Simulation summary

K₂SrI₄ in C2/m, No. 12 | GGA-PBEsol (remark: doubtful) | m_e*: 0.33 m₀